First-principles data

CsK2Br3 [P-3m1]
functional: GW (G₀W₀@r2SCAN)
calculated widest gap near the Fermi level: 6.961 eV
calculated gap between filled and empty levels: 6.961 eV

La2C2N4ClF [Pm]
functional: optPBE-vdW
remark: doubtful: the cell and its end members may not have kept one structure
energy of mixing from LaCN2F and LaCN2Cl in the P21/m structure: 38.23 meV/atom

YIr2B2 [Fddd], (010)-oriented surface, 4.6 Å thick
functional: HSE12
density of states within about 0.2 eV of the Fermi level: 0.491 states/eV per atom

BaMgH4 [Cmcm], (110)-oriented surface, 7.9 Å thick
functional: r2SCAN meta-GGA
surface energy: 0.59 J/m²

barium zinc diphosphate [P-1]
functional: HSE06 hybrid DFT
calculated widest gap near the Fermi level: 6.445 eV
calculated gap between filled and empty levels: 6.445 eV

RuOsTe4 [P2/m], neutral Ru vacancy, 24-atom cell, from the pure elements
functional: DFT (PBEsol)
formation energy: 1.95 eV

Co2PdAu6 [C2/m]
functional: r2SCAN meta-GGA
longitudinal speed of sound in a polycrystal: 3.505 km/s
transverse speed of sound in a polycrystal: 1.418 km/s
elastic Debye temperature: 189.1 K

BaAgBi [P-6m2], neutral Ag vacancy, 24-atom cell, from the pure elements
functional: r2SCAN+SOC
remark: doubtful: it includes the strain energy of another functional's geometry
formation energy: 0.25 eV

ScTa2Ru [Immm]
functional: PET-OMat-S (machine-learned potential)
formation energy: -0.24 eV per atom

Mg2Cd3S3Te2 [R3m], (11-20) surface, 4.3 Å film
functional: sX-LDA
ionization potential: 6.56 eV

HfCoGe [Pnma], (001)-oriented surface, 3.6 Å thick
functional: r2SCAN meta-GGA
work function: 3.70 eV

InAu2Sb [Pm], zinc substitutional on indium, 1 out of 8
functional: DFT (PBEsol)
density of states within about 0.4 eV of the Fermi level: 0.379 states/eV per atom

Y8Si5As [I-4], neutral silicon vacancy (site 2 of 2), 28-atom supercell, elemental reference states
functional: PET-OMAD-S (machine-learned potential)
formation energy: 2.46 eV

Cd2HgTe3, slab cut parallel to the (100) plane, ~14 Å slab cut parallel to {11-20} of the hexagonal parent structure, with Se occupying the outermost Te sites
functional: PBEsol+D3(BJ)-ATM
ionization potential: 5.40 eV

Ba4SbBiO [I4mm], (100)-oriented surface, 5.2 Å thick
functional: DFT (PBEsol)
surface energy: 0.43 J/m²

PdAuBi4 [P21/c], (010)-oriented surface, 6.8 Å thick
functional: r2SCAN meta-GGA
remark: doubtful
density of states within about 0.2 eV of the Fermi level: 0.543 states/eV per atom

Cu2SiS2Se [Imm2], (010) surface, 16.5 Å film
functional: mBEEF
remark: doubtful: it includes the strain energy of another functional's geometry
surface energy: 0.23 J/m²

CsCaHCl2 [P4/mmm]
functional: HISS
shear modulus (Hill average): 16.53 GPa
Young's modulus (Hill average): 41.12 GPa
elastic constant C11: 60.83 GPa
elastic constant C12: 10.45 GPa
elastic constant C13: 13.52 GPa
elastic constant C33: 45.57 GPa

Sc3AsTe [P21/m], (100)-oriented surface, 19.2 Å thick
functional: r2SCAN meta-GGA
density of states within about 0.2 eV of the Fermi level: 0.895 states/eV per atom

Ti6PdSn [Pm-3], neutral tin vacancy, 32-atom supercell, elemental reference states
functional: DFT (PBEsol)
formation energy: 4.10 eV

TaSnSe2 [P-6m2], bismuth substitutional on tin, 1 out of 9
functional: r2SCAN meta-GGA
density of states within about 0.4 eV of the Fermi level: 0.356 states/eV per atom

MgAu5Ag2 [C2/m]
functional: DFT (PBEsol)
density of states within about 0.4 eV of the Fermi level: 0.280 states/eV per atom

Co2AlSi2 [P-3m1], arsenic substitutional on silicon, 1 out of 18
functional: r2SCAN+rVV10
density of states within about 0.4 eV of the Fermi level: 0.296 states/eV per atom

Ga3AlBAs5 [Cm], tin substitutional on gallium (site 2 of 3), 1 out of 15
functional: DFT (PBEsol)
substitution energy: 1.33 eV

LaTiNbO6 [C2], nitrogen substitutional on oxygen (site 2 of 6), 1 out of 24
functional: DFT (PBEsol)
substitution energy: 5.46 eV

TaNb5As2P4 [Cm], neutral oxygen at an interstitial site, 36 atoms per supercell
functional: r2SCAN meta-GGA
density of states within about 0.4 eV of the Fermi level: 0.240 states/eV per atom

Pd4Co3NiGe4 [I-42m]
functional: r2SCAN meta-GGA
density: 9.758 g/cm³
mean distance to the nearest neighbour: 2.391 Å
lattice constant a: 5.070 Å
lattice constant c: 12.60 Å
mean distance from Ni to its 8 nearest neighbours: 2.439 Å
mean distance from Co to its 8 nearest neighbours: 2.447 Å

orthorhombic perovskite scandium chromite, (001)-oriented surface, 10.0 Å thick
functional: HISS
remark: not the ground state
largest spin moment on one atom: 2.583 μB

Cr4Al [I4/m]
functional: DFT (PBEsol)
formation energy: -0.06 eV per atom

Sc2Mn3Al [R-3m], neutral aluminum vacancy, 24 atoms per supercell
functional: HSE06 hybrid DFT
density of states within about 0.4 eV of the Fermi level: 0.538 states/eV per atom

TiPt3SSe7 [Cm], neutral selenium vacancy (site 3 of 7), 24-atom supercell, elemental reference states
functional: SevenNet-0+D3(BJ) (machine-learned potential)
formation energy: 1.05 eV

ZrIrCuAl [F-43m]
functional: HSE06 hybrid DFT
calculated band gap: 0.00 eV